{"compound": "In4NAs3", "space_group": "P3m1", "system": "+2% uniaxial strain along [0001]", "method": "PBEsol", "density of electronic states g(E) within roughly 0.2 eV on either side of the Fermi level [states/eV per atom]": 0.120, "strain energy [meV/atom]": 2.987, "applied uniaxial stress (σ > 0 for tension) [GPa]": 1.886}
{"compound": "Ti2CrCoPt2Al2", "space_group": "Pmmm", "system": "uniaxially strained by -0.75% along [100]", "method": "PBEsol", "density of electronic states g(E) within roughly 0.2 eV on either side of the Fermi level [states/eV per atom]": 0.442, "degree of spin polarisation around E_F [%]": 17.72, "largest atomic spin magnetic moment [μ_B]": 0.772, "strain energy [meV/atom]": 0.508, "applied uniaxial stress (σ > 0 for tension) [GPa]": -1.582}
{"compound": "Ta-Ir-Al compound TaIr2Al5", "space_group": "I4/mmm", "method": "HSE06", "density of electronic states g(E) within roughly 0.2 eV on either side of the Fermi level [states/eV per atom]": 0.087, "G_H [GPa]": 112.0, "Hill Young's modulus E_H [GPa]": 276.8, "single-crystal elastic constant C11 [GPa]": 330.8, "single-crystal elastic constant C12 [GPa]": 113.1, "single-crystal elastic constant C13 [GPa]": 103.9}
{"compound": "Mo3MnIn2C2 (molybdenum manganese indium carbide)", "space_group": "P3m1", "method": "BEEF-vdW", "density of electronic states g(E) within roughly 0.2 eV on either side of the Fermi level [states/eV per atom]": 0.606, "degree of spin polarisation around E_F [%]": -24.12, "largest atomic spin magnetic moment [μ_B]": 2.410}
{"compound": "AuS (gold sulfide)", "space_group": "Fm-3m", "method": "TPSS", "density of electronic states g(E) within roughly 0.2 eV on either side of the Fermi level [states/eV per atom]": 0.447, "average electron speed at the Fermi level [10⁵ m/s]": 10.06}
{"compound": "La3Se4 (lanthanum selenide)", "space_group": "R-3m", "method": "HSE06", "density of electronic states g(E) within roughly 0.2 eV on either side of the Fermi level [states/eV per atom]": 0.268}
{"compound": "Sr2Au3AlGe4 (strontium gold aluminum germanide)", "space_group": "P-4m2", "method": "rSCAN", "density of electronic states g(E) within roughly 0.2 eV on either side of the Fermi level [states/eV per atom]": 0.287}
{"compound": "Ni5LiP (nickel lithium phosphide)", "space_group": "P4/mmm", "system": "uniaxially strained by +3% along [110]", "method": "r2SCAN-L", "density of electronic states g(E) within roughly 0.2 eV on either side of the Fermi level [states/eV per atom]": 0.953, "degree of spin polarisation around E_F [%]": -48.76, "largest atomic spin magnetic moment [μ_B]": 0.326}
{"compound": "Ti-Mo-Ni compound Ti2MoNi", "space_group": "Fm-3m", "method": "BEEF-vdW", "density of electronic states g(E) within roughly 0.2 eV on either side of the Fermi level [states/eV per atom]": 0.560, "average electron speed at the Fermi level [10⁵ m/s]": 3.203}
{"compound": "Ti-V-Fe-Co compound TiVFeCo", "space_group": "F-43m", "system": "+1.6% isotropic strain within the (001) plane", "method": "PBEsol", "density of electronic states g(E) within roughly 0.2 eV on either side of the Fermi level [states/eV per atom]": 0.976, "average electron speed at the Fermi level [10⁵ m/s]": 2.270, "degree of spin polarisation around E_F [%]": 56.48, "largest atomic spin magnetic moment [μ_B]": 1.041, "strain energy [meV/atom]": 4.758, "mean biaxial stress (tension positive) [GPa]": 4.333}
{"compound": "CaMnAsH", "space_group": "P4/nmm", "system": "at a pressure of 10 GPa", "method": "PBEsol", "density of electronic states g(E) within roughly 0.2 eV on either side of the Fermi level [states/eV per atom]": 0.333, "degree of spin polarisation around E_F [%]": -23.45, "largest atomic spin magnetic moment [μ_B]": 1.700, "MCA energy (positive for easy-axis anisotropy) [meV/atom]": 0.070, "uniaxial magnetocrystalline anisotropy constant K_u (positive for easy axis) [MJ/m³]": 0.867, "orbital contribution to the magnetic moment of the most magnetic element [μ_B]": 0.027}
{"compound": "C15 NbCo2", "space_group": "Fd-3m", "method": "HSE06", "density of electronic states g(E) within roughly 0.2 eV on either side of the Fermi level [states/eV per atom]": 0.810}
{"compound": "Re-Ni-Sn compound ReNiSn", "space_group": "F-43m", "method": "PBEsol", "density of electronic states g(E) within roughly 0.2 eV on either side of the Fermi level [states/eV per atom]": 1.140, "average electron speed at the Fermi level [10⁵ m/s]": 2.385, "degree of spin polarisation around E_F [%]": -42.12, "G_H [GPa]": 52.13, "Hill Young's modulus E_H [GPa]": 142.3, "single-crystal elastic constant C11 [GPa]": 249.4}
{"compound": "PtPdSi4", "space_group": "R-3m", "method": "LDA", "density of electronic states g(E) within roughly 0.2 eV on either side of the Fermi level [states/eV per atom]": 0.337}
{"compound": "Co-Ni-Pt compound Co2NiPt2", "space_group": "R3m", "system": "cell parameters taken from Co2NiAl2", "method": "HSE06", "density of electronic states g(E) within roughly 0.2 eV on either side of the Fermi level [states/eV per atom]": 0.451, "degree of spin polarisation around E_F [%]": -49.83, "largest atomic spin magnetic moment [μ_B]": 2.294}
{"compound": "CaGe2P2", "space_group": "R-3m", "system": "-1.6% isotropic strain within the (0001) plane", "method": "r2SCAN-L", "density of electronic states g(E) within roughly 0.2 eV on either side of the Fermi level [states/eV per atom]": 0.075}